barium nickelate (space group #186), chromium dopant on a nickel site (Cr_Ni), 1 in every 6 substituted by DFT (PBEsol) => cell parameter a 5.602 Å, lattice parameter c 4.757 Å, average distance from the dopant site to its 6 nearest neighbors 1.888 Å, relative change in volume per atom -0.210 %
(110) tetragonal PtRh<sub>2</sub>Ir surface (space group P4/mmm), 3.8 Å slab by HSEsol+SOC => WF 5.61 eV
orthorhombic Zn<sub>2</sub>Mg<sub>5</sub>O<sub>7</sub> (space group Immm) by rev-vdW-DF2 (remark: doubtful: it includes the strain energy of another functional's geometry) => ΔH<sub>f</sub> -2.54 eV atom⁻¹
(11-20) trigonal ZnCd<sub>3</sub>S<sub>3</sub>Te surface (space group P3m1), 8.3 Å slab by HISS => ionization potential 6.33 eV